Simulation summary

Crystal; Symmetry; Theory; Formation energy from the elements [eV atom⁻¹]
Al2SeS; R3m, No. 160; PET-MAD-S 1.6+D3(BJ) (machine-learned potential); -0.92
Ga3AlPSb3; Cm, No. 8; r²SCAN+D4; -0.26